Calculated properties

Task: estimate the MS-PBEl result for C₃Mo₄Si (Pmm2).
Answer: density of states within about 0.4 eV of the Fermi level 0.356 states/eV per atom

Q: What does DFT (PBEsol) give for the (11-20) face of Ag₂PdSn (P-6m2) (4.5 Å thin film)?
A: The work function is 4.45 eV.